First-principles data

* amorphous InGaZnO4 (a-InGaZnO4), Zn atom (bonded to 5 O; 2.47 Å from the defect) at interstitial H (charge -1; as a hydroxyl; nearest metals Zn at 2.4 Å, Zn at 2.4 Å, Zn at 2.5 Å, In at 2.7 Å and Ga at 2.8 Å): r2SCAN (remark: not checked against measurements; a learned potential made the glass; metals trap two of the electrons, and in HSE06 such forms are almost never as stable as charge +1; includes a lasting rearrangement of the glass; without the cell's charged background, about 0.2 eV higher per unit of positive charge; with the core hole its sign may differ) Zn 1s XPS binding energy shift (initial-state approximation) referenced to the mean of all Zn sites in the defect-free film 0.08 eV, Zn 1s binding energy shift without final-state effects, relative to the same atom in the absence of the defect 0.10 eV